Calculations on Se-site F in CdSc$_{2}$Se$_{4}$ in #227 with r2SCAN+rVV10 with HSE06 band edges yield a transition level above valence band (+1/0) of 1.34 eV and a transition level below conduction band (+1/0) of 0.01 eV. With r2SCAN with HSE06 band edges, we obtain for interstitial Be in chalcopyrite BeSiAs2 in I-42d a transition level above valence band (+2/+1) of 0.68 eV, a transition level below conduction band (+2/+1) of 0.98 eV, a transition level above valence band (+1/0) of 1.14 eV and a transition level below conduction band (+1/0) of 0.52 eV.